Simulation summary

Compound & Symmetry & System & Theory & Remark & Theoretical band gap [eV] & expt. \\
\hline
Al3Au3La & - & slab cut parallel to the (100) plane, about 9 Å thick (on the ordered crystal's own axes), with Tl for the outermost Al & HISS & - & 0.0 & - \\
Ni2Sn3 & - & (0001) film, about 12 Å thick, with In for the outermost Sn & PBEsol+DMFT & - & 0.0 & - \\
(001) ZrIn2Cl6 surface & C2/m & 11.5 Å film & DFT-HSE06 & - & 3.4 & - \\
BaO3 & Aea2 & - & optB88-vdW & - & 2.2 & - \\
ZrLiCsF6 & P312 & - & DFT-HSE06 & - & 9.2 & - \\
(100) AgTiZr surface & I4mm & 9.3 Å film & DFT-HSE06 & - & 0.0 & - \\
(100) Ru3Cr surface & Imm2 & 5.3 Å film & DFT-PBEsol & - & 0.0 & - \\
BaCaZn & P4/nmm & (110) surface, 8.1 Å film & DFT-r2SCAN & - & 0.0 & - \\
(110) CrMoV2 surface & Fm-3m & 10.5 Å film & DFT-HSE06 & - & 0.0 & - \\
Rh2Pt3 & I4/mmm & (101) surface, 8.1 Å film & HSE03 & - & 0.0 & - \\
ordered Mg0.25Zn0.75Te & - & slab cut parallel to the (11-20) plane, about 11 Å thick, with S for the outermost Te & DFT-HSE06 & - & 2.9 & - \\
(100) In3Ru surface & P42/mnm & 14.0 Å film & DFT-HSE06 & - & 0.0 & - \\
Cu2Al3 & P-3m1 & - & HISS & - & 0.0 & - \\
NiSi & - & slab cut parallel to the (001) plane, about 8 Å thick & DFT-PBEsol & - & 0.0 & - \\
La2NiSn4 & Amm2 & (110) surface, 6.4 Å film & DFT-HSE06 & - & 0.0 & - \\
(10-10) Co3Sc2Si surface & P63/mmc & 4.3 Å film & DFT-HSE06 & - & 0.0 & - \\
(10-10) Sn6CuAu5 surface & P-31m & 6.4 Å film & DFT-PBEsol & - & 0.0 & - \\
(100) Bi2CdCa2 surface & Cmc21 & 9.5 Å film & DFT-PBEsol & - & 0.2 & - \\
(11-20) AuFeSr2O6 surface & R-3 & 8.4 Å film & HSEsol & not the ground state & 0.0 & - \\
(100) Ag8As surface & I4/mmm & 8.7 Å film & DFT-HSE06 & - & 0.0 & - \\
(10-10) Zn3CuNb2 surface & P63/mmc & 13.0 Å film & DFT-PBEsol & - & 0.0 & - \\
(10-10) AlIn2N3 surface & P-3m1 & 8.2 Å film & HISS & - & 0.0 & - \\
(100) PtCaH4 surface & Immm & 7.7 Å film & DFT-HSE06 & - & 2.6 & - \\
PdS & P42/mmc & (101) surface, 15.1 Å film & HISS & - & 1.6 & PdS (P42/m): band gap 1.6 eV (approximate, n-type) \\